Simulation summary

We ran PET-MAD-S 1.6+D3(BJ) (machine-learned potential) on BaVAsO6 [P-31m] and found that its isotropic shear modulus μ (Hill approximation) is 44.72 GPa, its Hill Young's modulus E_H is 118.4 GPa, its largest normal-mode wavenumber at the simulation cell's Brillouin-zone center is 778.8 1/cm, its total-energy difference E − E(ordered P312) is -17.32 meV per atom, its VRH Poisson's ratio is 0.324 and its polycrystalline P-wave velocity is 5.911 km/s.
We ran EAM (force field) on Pd2ZrMg [P6_3/mmc, No. 194] (remark: doubtful: it relaxed to a cell whose proportions differ from the given one's by over 8%) and found that its isotropic shear modulus μ (Hill approximation) is 25.15 GPa, its Hill Young's modulus E_H is 70.50 GPa, its single-crystal elastic constant C11 is 155.8 GPa, its single-crystal elastic constant C12 is 118.0 GPa, its single-crystal elastic constant C13 is 80.25 GPa and its single-crystal elastic constant C33 is 206.7 GPa.